Calculated properties

- overlayer of Al$_2$O$_3$ on (001)-oriented InP terminated by indium atoms, In atom (bonded to 1 O at 2.07 Å and 2 P at 2.46 to 2.55 Å; 0.0 Å from the defect's centre; 0.9 Å into the InP from the interface) at an In dangling bond (backed by two P and one O) (charge +1; 0.9 Å into the InP from the interface) in a stack: HSE06 ΔSCF (remark: atoms' shifts narrowly missed their lab check; one small model of the interface; includes a wider rearrangement of the stack) In 3d XPS chemical shift relative to the average binding energy inside defect-free InP 1.08 eV
- Cu at the coincidence interface of Ir(111) with TiN(001), one solute atom per 1.02 nm², matched at 16:11 surface cells, rotated by 4.3°, TiN strained by 3.6% and 0.3%: r2SCAN (remark: this method missed its lab check; an idealized interface, with no sites tried inside the TiN; may not be fully relaxed) ΔW$_{sep}$ per solute atom (Rice-Wang), solute on the TiN fracture surface, negative for embrittlement 2.05 eV, change in work of separation per unit area, solute on the TiN fracture surface 0.32 J m⁻²
- amorphous indium gallium zinc oxide with an atomic ratio of In:Ga:Zn = 4:2:3, O atom (neighbours Ga at 1.85 Å (which has 5 O), Zn at 1.89 Å (4 O), Ga at 1.89 Å (4 O)), defect-free, quenched sample 6, 1 eV broadening, energy scale calibrated to ZnO's measured peak: r2SCAN with half a core hole (remark: such values missed their lab check; a learned potential made the glass) leading-edge position of the O K-edge XAS at σ$_{abs}$ = 0.25 Mb 532.68 eV, centroid energy of the O K-edge absorption spectrum between 528 and 548 eV 539.14 eV, O K-edge XAS peak position (1st of 2 peaks) 535.7 eV, photon energy of O K-edge absorption peak 2 of 2 538.6 eV
- non-crystalline Ga-Zn oxide of metal composition Ga:Zn = 2:1, Ga atom (bonded to 4 O at 1.80 to 1.87 Å), defect-free, quenched sample 4: LAK on r2SCAN geometries (remark: such values missed their lab check; a learned potential made the glass) ⁷¹Ga quadrupole coupling constant (C_Q) 13.6 MHz
- interstitial H near SiO$_2$-covered polar faces of GaN, 1.5 Å into the amorphous SiO2 from interface 1, the Ga face, (0001), of GaN against SiO2, bonded to 1 O at charge +1, bonded to 1 Ga at charge -1: HSE06 (remark: one site in one model) total spin moment in charge state +1 0.00 μB, shortest bond distance from the H atom, to a neighbouring O, charge state +1 0.978 Å, q$_{IAO}$(H), charge state +1 0.43 e
- amorphous In-Ga-Zn oxide (In:Ga:Zn = 2:3:1), O atom (bonded to 1 In, 2 Ga and 1 Zn; 3.05 Å from the defect) at an O vacancy holding one H (charge -1; as H on metal; the missing O was bonded to 1 In, 1 Ga and 2 Zn; nearest metals Zn at 1.8 Å, Zn at 1.9 Å, Ga at 2.1 Å, In at 2.4 Å and In at 3.4 Å): LAK on r2SCAN geometries (remark: such values missed their lab check; a learned potential made the glass; metals trap two of the electrons, and in HSE06 such forms are almost never as stable as charge +1) electric quadrupole coupling constant C_Q of the O-17 nucleus 4.13 MHz
- gaseous Co(CO)2(NO)(PMe3)⁻, doublet, anion of: dicarbonyl(nitrosyl)(trimethylphosphine)cobalt: ωB97X-D3(BJ) lowest integrated Hirshfeld spin density on a single carbonyl ligand 0.03, highest Hirshfeld spin population on one carbonyl ligand 0.15, Hirshfeld spin population of the NO ligand 1.41, net spin population on the trimethylphosphane ligand from Hirshfeld partitioning 0.02
- CoCl adsorbed on the I-precovered (5.1 nm⁻²), Co/Si-terminated CoSi(100) surface, 1.17 nm² cell: rev-vdW-DF2 (remark: the search may have missed a lower arrangement of the layer) shortest Co–Si bond length between adsorbate and surface 2.22 Å, minimum Co(ads)-Co(surf) bond distance 2.61 Å, shortest Cl–Co bond length between adsorbate and surface 2.22 Å, Co–Cl bond distance in the adsorbate 2.33 Å